Compound & Symmetry & Theory & Calculated min. direct gap [eV] \\
\hline
MgZnF$_4$ (magnesium zinc fluoride) & No. 63 & hybrid DFT (HSE06) & 7.20 \\
Mg7Fe2O9 & C2 & r2SCAN+U & 2.56 \\
ZnSi2N2 & Pbca & hybrid DFT (HSE06) & 1.28 \\
RhAsSe & No. 198 & r2SCAN+rVV10 & 1.53 \\